Simulation summary

According to AM05, neutral O in an interstitial position in MgNiZn₁₁ (space group P1̄) (supercell size: 26 atoms, reference: pure elements) (remark: doubtful: it includes the strain energy of another functional's geometry) has a formation enthalpy of -1.9 eV.
According to r2SCAN, Co substituting for Ni in HfNi2As2 (space group P-3m1) (1 in 12) has a density of states N(E) averaged over approximately EF ± 0.4 eV of 0.616 states/eV per atom.